DFT results

hexagonal W4VC5 in P-6m2
functional: PET-OMat-S (machine-learned potential)
frequency of the lowest Γ-point optical mode (negative values denote imaginary frequencies): 81.75 1/cm